PET-OMat-S (machine-learned potential) predicts that GdCo2SnGe in I4mm (remark: without LO-TO splitting) has a highest Γ-point phonon frequency of 283 1/cm.
AM05 gives half-Heusler CuMgSb in F-43m (+1.5% biaxial strain in the (001) plane) (remark: without LO-TO splitting) a highest Γ-point phonon frequency of 222 1/cm.
PET-MAD-S 1.6+D3(BJ) (machine-learned potential) predicts that yttrium scandium aluminum nitride (Y2Sc3Al2N7) in R3m (remark: without LO-TO splitting) has a highest Γ-point phonon frequency of 713 1/cm.
PET-OMat-S (machine-learned potential) predicts that TaVMoO8 in Cm (remark: without LO-TO splitting) has a highest Γ-point phonon frequency of 919 1/cm.